DFT results

| Crystal | Space group | Case | Theory | Remark | Result |
|---|---|---|---|---|---|
| Ir2USi2 | I4/mmm, tetragonal | Sr at the U position, 1 in 6 | MS-B86bl | doubtful: it includes the strain energy of another functional's geometry | substitution energy 0.06 eV |
| AuLiH2 | R-3m, rhombohedral | (11-20) surface plane, 11.0 Å film | rSCAN | doubtful: it includes the strain energy of another functional's geometry | surface energy 0.37 J/m² |
| Si15Cl | R-3m, rhombohedral | close pair | PBEsol | doubtful | interaction energy of the pair (negative for attraction) -2.131 eV |
| BaMg2AsBi | Cm, monoclinic | - | PET-OMat-S (machine-learned potential) | - | volume 31.3 Å³ per atom |
| Nb3Cr | Fm-3m | (110) surface, 4.5 Å film | r²SCAN | - | density of states within about 0.2 eV of the Fermi level 1.482 states/eV per atom |
| Zr2Hf3S8Te2 | P-3m1, trigonal | neutral S antisite on the Te site, 45-atom cell, from the pure elements | HSE06+D3(BJ) | doubtful: it includes the strain energy of another functional's geometry | formation energy -1.19 eV |
| ZnAuPd2 | Fm-3m, cubic | (110) surface plane, 4.4 Å film | WC | - | work function 5.04 eV |
| RbTlAu2I4 | I222 | (001) surface, 4.3 Å film | optB88-vdW | doubtful: it includes the strain energy of another functional's geometry | surface energy 0.22 J/m² |
| Sc2Y2BBr5 | C2/m, monoclinic | - | r²SCAN | - | lattice constant a 17.31 Å; lattice constant b 3.811 Å; lattice constant c 8.116 Å |
| Hf5S2Se6Te2 | P3m1, trigonal | neutral vacancy on the Te sublattice (site 2 of 2), 45-atom cell, from the pure elements | r²SCAN+D3(BJ)-ATM | doubtful: it includes the strain energy of another functional's geometry | formation energy 2.94 eV |
| Rh2Ti | - | (010) thin film, about 12 Å thick, with Hf for the outermost Ti | HSE06 | - | theoretical band gap 0.00 eV |
| Ga6ZnMg5 | Immm, orthorhombic | (001) surface plane, 6.3 Å film | PBEsol | - | work function 3.83 eV |